Computed values

[DFT-HSE06] orthorhombic AgSrAsO4 (space group Cmcm): magnetic moment = 0.00 μB/atom
[r2SCAN+rVV10] orthorhombic Os2Pr (space group Ama2) (remark: 4f moments left out): magnetic moment = 0.00 μB/atom; vs experimental value: Os2Pr (P63/mmc): saturation moment per atom 0.333 μB (0 K)
[r2SCAN+rVV10] triclinic W4Mg3Se4S4Cl6 (space group P1): magnetic moment = 0.00 μB/atom
[HSEsol] tetragonal Zr2CsN3 (space group I4/mmm): magnetic moment = 0.00 μB/atom
[DFT-r2SCAN] monoclinic CdAg2SiS4 (space group P21): magnetic moment = 0.00 μB/atom
[DFT-r2SCAN] tetragonal Fe2YSi2 (space group I4/mmm): magnetic moment = 1.00 μB/atom
[DFT-r2SCAN] orthorhombic RhHf3B4 (space group Pmmm): magnetic moment = 0.00 μB/atom
[DFT-r2SCAN] La2Pd2S (space group P-3m1): magnetic moment = 0.00 μB/atom
[r2SCAN+rVV10] cubic BiBaTlTeO6 (space group F-43m): magnetic moment = 0.00 μB/atom
[DFT-PBEsol] LaThB4C2 (space group R-3m): magnetic moment = 0.00 μB/atom
[r2SCANh] triclinic IrGa15Bi7TlO36 (space group P1) (remark: the magnetic order is undecided): magnetic moment = 0.03 μB/atom
[DFT-r2SCAN] monoclinic TaLu3O7 (space group P21/c): magnetic moment = 0.00 μB/atom
[r2SCAN+rVV10] orthorhombic Sc5Se6S2 (space group Immm): magnetic moment = 0.00 μB/atom
[DFT-r2SCAN] cubic strontium orthogermanate (Sr2GeO4) (space group Fd-3m): magnetic moment = 0.00 μB/atom
[DFT-r2SCAN] orthorhombic FePrB4 (space group Pbam) (remark: 4f moments left out): magnetic moment = 0.33 μB/atom
[DFT-r2SCAN] hexagonal GaNb4C3 (space group P63/mmc): magnetic moment = 0.00 μB/atom
[DFT-r2SCAN] tetragonal Ir2YbGe2 (space group P4/nmm): magnetic moment = 0.00 μB/atom
[r2SCAN+rVV10] cubic cobalt arsenide sulfide (CoAsS) (space group P213): magnetic moment = 0.00 μB/atom
[DFT-r2SCAN] sphalerite (zinc monosulfide): magnetic moment = 0.00 μB/atom
[DFT-r2SCAN] orthorhombic Pa3Y3Ge2Si9 (space group Pmm2): magnetic moment = 0.00 μB/atom
[r2SCAN+U] Ti5GeO12 (space group I-4m2): magnetic moment = 0.00 μB/atom
[DFT-r2SCAN] monoclinic Zr3InC2Bi (space group P2/m): magnetic moment = 0.00 μB/atom
[DFT-r2SCAN] rhombohedral Cr8K5S16 (space group R-3m) (remark: the magnetic order is undecided): magnetic moment = 0.72 μB/atom
[DFT-r2SCAN] rhombohedral Pb2Zr5B8 (space group R-3m): magnetic moment = 0.00 μB/atom
[DFT-HSE06] orthorhombic ZnMg5N4 (space group Pmmn): magnetic moment = 0.00 μB/atom
[DFT-r2SCAN] orthorhombic trilithium niobate (Li3NbO4) (space group Pnma): magnetic moment = 0.00 μB/atom
[r2SCAN+rVV10] monoclinic AuHg2CsSi2Te6 (space group P2/c): magnetic moment = 0.00 μB/atom
[DFT-r2SCAN] tetragonal Rh3LiO6 (space group I41/amd) (remark: the magnetic order is undecided): magnetic moment = 0.20 μB/atom
[DFT-r2SCAN] monoclinic TiLuO3 (space group Cc) (remark: the magnetic order is undecided): magnetic moment = 0.07 μB/atom
[DFT-PBEsol] Ca3Ga2Ge3O12 (space group Ia-3d): magnetic moment = 0.00 μB/atom
[DFT-r2SCAN] Li3Mg2Zn7In3Se2S13 (space group P1): magnetic moment = 0.00 μB/atom
[r2SCAN+U] Magnéli phase V6O11: magnetic moment = 0.47 μB/atom